First-principles data

- MoSeTe (Pnma), ultrathin sheet, 1 layer: r2SCAN+D3(BJ) conduction band minimum below the vacuum level 3.8 eV
- LiGaO2 (Pna21), (100) surface, 13.5 Å film: LAK conduction band minimum below the vacuum level 3.4 eV